1. Cu2Mn(PO4)2 (P-1): r2SCAN+U bulk modulus 94 GPa
2. Ti3NbGe2 (I4mm, tetragonal): r2SCAN net moment 0.00 μB/atom
3. NiAlO2 (C222): r2SCAN+U bulk modulus 110 GPa
4. Hf2GeO6 (P-1): r2SCAN density 9.07 g/cm³, energy above competing phases 35 meV/atom, cohesive energy 6.86 eV/atom
5. NiTiB6N6F6 (P312, trigonal): r2SCAN+rVV10 (remark: the magnetic order is undecided) largest atomic moment 1.72 μB, magnetisation 0.11 T, lead of parallel spins over the best other order 0.0 meV per magnetic atom
6. cubic BaVO3: constrained RPA (on r2SCAN's bands without spin) Hund's coupling J in the frontier d bands by constrained RPA 0.42 eV, ratio of the cost of moving an electron between two ions to its orbitals' spread by hopping 0.99, ratio U/W of the frontier d bands by constrained RPA 1.43, repulsion U in the frontier d bands by constrained RPA 3.3 eV
7. Ba3Y2P4 (P-1): r2SCAN density 4.04 g/cm³, energy above competing phases 102 meV/atom, cohesive energy 4.52 eV/atom, states at Fermi level 0.01 per eV per atom
8. Ga(HF2)F2 (P2_1/c, monoclinic): r2SCAN+rVV10 energy of formation -2.50 eV/atom
9. La2TbTiO6 (Pmc2_1, orthorhombic): r2SCAN+U density 6.82 g/cm³, energy above competing phases 33 meV/atom
10. Cr2ZnGe (P4/mmm, tetragonal): r2SCAN volume 14.8 Å³/atom
11. In6B (Cm, monoclinic): r2SCAN density 6.38 g/cm³, cohesive energy 2.89 eV/atom, states at Fermi level 0.20 per eV per atom
12. MgScN (P3m1, trigonal): r2SCAN largest atomic moment 0.05 μB, magnetisation 0.03 T, size of the spin polarisation at Fermi level 1 %